Calculated properties

Within ωB97X-D3(BJ), a gas-phase intermediate on the protolysis route from Ta(OH)3Br2 + H2O to Ta(OH)4Br + HBr (S = 0, reacting bonds present: only the original H-O and the newly formed Ta-O) is found to have a H-Br bond distance (bond that forms during the reaction) of 2.00 angstrom and a Mayer bond order for the hydrogen–bromine bond established in the course of the reaction of 0.30.